DFT results

Q: What does DFT (PBEsol) give for the (11-20) face of WC-type MoC (t_film = 7.3 Å)?
A: The D(E) averaged from about 0.2 eV below to about 0.2 eV above EF is 0.472 states/eV per atom.

Task: estimate the PET-OMat-S (machine-learned potential) result for a neutral Nb monovacancy (site 1 of 2) in ordered Na0.5Li0.5NbO3 [R3] (40-atom simulation cell, with respect to the elemental phases).
Answer: formation energy E_f 14.7 eV

Task: estimate the rVV10 result for a 2D sheet of ordered W0.5Mo0.5Se2 [Pmma] (2 layers thick).
Answer: ⟨dNN⟩ 2.574 Å, thickness between the outermost atoms 10.00 Å and average interlayer spacing 6.608 Å

Q: What does PBE+D3(BJ) give for P on the S site (site 2 of 4) in ordered Hf0.5Zr0.5S2 [P-3m1] (substituted fraction x = 1/24)?
A: The lattice parameter a is 3.615 Å, the lattice parameter c is 22.70 Å, the ⟨d⟩ from the doped site to its 3 NNs is 2.557 Å and the lattice volume change on a per-atom basis is -1.095 %.